* Pd₂Au₂Ag₃ (0 0 1) surface [C2/m], 12.5 Å film: PBEsol density of states N(E) averaged over approximately E_F ± 0.2 eV 0.292 states/eV per atom
* Mo3VS4Se4 [Imm2], Fe substituting for Mo (next to 4 S and 2 Se), 1 in 6: r2SCAN+rVV10 lattice parameter a 3.216 Å, lattice constant b 25.42 Å, cell parameter along the c axis 5.567 Å, ⟨d_NN⟩ (dopant site, 6-fold coordination) 2.346 Å, volume change per atom -0.676 %
* Ag₂TeSe₄ [Pbam], Ta substituting for Te, 1 in 4: mTASK density of states N(E) averaged over approximately E_F ± 0.4 eV 0.435 states/eV per atom
* V2MnRu3 [P4/mmm]: r2SCAN (remark: not the ground state) volume 13.6 A^3/atom
* Ni8P [I4/mmm]: r2SCAN magnetization M 0.45 μ_B/atom
* HfB₁₂ [Fm3̄m], Ga substituting for B, 2.08% Ga: HSEsol density of states N(E) averaged over approximately E_F ± 0.4 eV 0.100 states/eV per atom
* Ca₂SnO₄ [Pbam]: r2SCANh theoretical max. energy gap near E_F 4.362 eV, theoretical E_LUMO − E_HOMO 4.362 eV; vs experimental value: band gap = 5.05 eV
* W3Ag [Immm]: optB88-vdW (remark: doubtful: it includes the strain energy of another functional's geometry) formation energy 0.58 eV per atom
* BaScIrO6 [P312], neutral Ba interstitial, 27-atom cell, from the pure elements: MACE-MPA-0 (machine-learned potential) E_f -3.93 eV
* Ca2Ir4ZnP3 [P-4m2], neutral Ir vacancy (site 3 of 3), 30-atom cell, from the pure elements: HSE06 (remark: doubtful: it includes the strain energy of another functional's geometry) E_f 0.07 eV
* In₅AlP₃Sb₃ [Cm]: r2SCAN lattice parameter a 14.42 Å, lattice constant b 4.364 Å, cell parameter along the c axis 12.32 Å
* KRb₃Cl₈F₄ [I4/mmm]: PBEsol (remark: doubtful) hole eff. mass (directional harmonic avg.) 2.221 m₀
* K₂Li₂ThS₄ [C2/m], Ca substituting for K, 1 in 8: DD-RSH-CAM (remark: doubtful: the k-mesh, or the interpolation on it, may be too coarse) theoretical max. energy gap near E_F 3.068 eV, net spin magnetization integrated over the cell 0.500 μ_B, largest on-site spin moment 0.040 μ_B
* BaV₃O₈ [P2₁/m], S substituting for O (site 3 of 6), 1 in 32: HSE12 theoretical E_LUMO − E_HOMO 3.442 eV, net spin magnetization integrated over the cell 4 μ_B, largest on-site spin moment 0.781 μ_B
* Hf₄Zr₃C₂N₅ [P1], neutral Zr vacancy (site 1 of 3), 42-atom cell: r2SCAN mean outward NN displacement Δr around the defect 0.075 Å, maximum host-atom displacement 0.106 Å
* FeCoPtNi (112̄0) surface [R3m], 6.5 Å film: EAM (force field) E_surf 2.39 J m⁻²
* Cu₈Al [I4/mmm]: EAM (force field) shear modulus (VRH average) 50.97 GPa, modulus of elasticity (Hill average) 136.8 GPa, elastic tensor component C11 233.3 GPa, elastic tensor component C12 70.65 GPa, elastic tensor component C13 128.6 GPa, elastic tensor component C33 175.3 GPa
* monoclinic La₂SiO₅, Ba substituting for La (7-fold site), 1 in 8: HSE06 theoretical max. energy gap near E_F 4.298 eV, theoretical E_LUMO − E_HOMO 1.784 eV, net spin magnetization integrated over the cell 1 μ_B, largest on-site spin moment 0.796 μ_B; vs experimental value: La2SiO5 (P21/c): optical gap = 4.94 eV (undoped, indirect Tauc plot, diffuse reflectance)
* CaZrSi2O7 [C2]: rigid-ion Morse (force field) shear modulus (VRH average) 61.09 GPa, modulus of elasticity (Hill average) 162.5 GPa, ν_VRH 0.330, longitudinal sound velocity v_l (polycrystalline) 8.198 km s⁻¹, transverse sound velocity v_t of the polycrystalline aggregate 4.126 km s⁻¹, Debye temperature from elastic constants 592.0 K
* Rb₂NaTlF₆ [Fm3̄m]: HSE06 theoretical max. energy gap near E_F 5.686 eV, theoretical E_LUMO − E_HOMO 5.686 eV
* AgCuIn₂Bi₂ (1 1 0) surface [F222], 7.2 Å film: LDA (remark: doubtful) density of states N(E) averaged over approximately E_F ± 0.2 eV 0.474 states/eV per atom
* LaYBi (1 0 0) surface [P4/nmm], 6.9 Å film: HSE06 density of states N(E) averaged over approximately E_F ± 0.2 eV 1.053 states/eV per atom
* Ag5Cu4 [P-3m1]: r2SCAN+SOC density of states N(E) averaged over approximately E_F ± 0.2 eV 0.269 states/eV per atom
* Ag3Al5 [P3m1]: r2SCAN+D3(BJ)-ATM density of states N(E) averaged over approximately E_F ± 0.4 eV 0.334 states/eV per atom